Calculated properties

crystal; space group; theory; result
orthorhombic Ca2 Ni2 Rh1; Immm, No. 71; r2SCAN meta-GGA; "mean Bader charge on calcium atoms 1.30 e; mean Bader charge on nickel atoms -0.70 e; mean Bader charge on rhodium atoms -1.22 e"
LaOS; Cmce; r2SCAN meta-GGA; "mean Bader charge on lanthanum atoms 2.07 e; mean Bader charge on oxygen atoms -1.36 e; mean Bader charge on sulfur atoms -0.71 e"